DFT results

With r2SCAN, we obtain for LaMnSi (space group P4/nmm) a net magnetization of 0.6 μ_B/atom. When LaMnSi (P4/nmm) is measured, the saturation moment per atom is 0.08 μB (PbFCl type).
Calculations on the (11-20) surface of Bh CoPt (space group P-6m2) (8.0 Å film) with LDA yield a net magnetization of 1.1 μ_B/atom.
Calculations on a sheet of HfVSe4 (space group P2/m) (1 layer) with r²SCAN+rVV10 yield a net magnetization of 0.2 μ_B/atom.
With r2SCAN, we obtain for Ti2CrN3 (001) (space group Immm) (d_slab = 17.5 Å) a net magnetization of 0.4 μ_B/atom.
Calculations on Ni2FePt (space group P4/mmm) with RPBE yield a net magnetization of 1.2 μ_B/atom.
Calculations on Fe3PtPd2 (110) (space group P4/mmm) (d_slab = 5.8 Å) with PBEsol yield a net magnetization of 1.8 μ_B/atom.
Calculations on cobalt aluminide (10-10) (space group R-3m) (d_slab = 6.2 Å) with PBE yield a net magnetization of 0.3 μ_B/atom.
Calculations on the (010) surface of HfTiVN3 (space group Imm2) (4.4 Å film) with r2SCAN (remark: doubtful) yield a net magnetization of 0.2 μ_B/atom.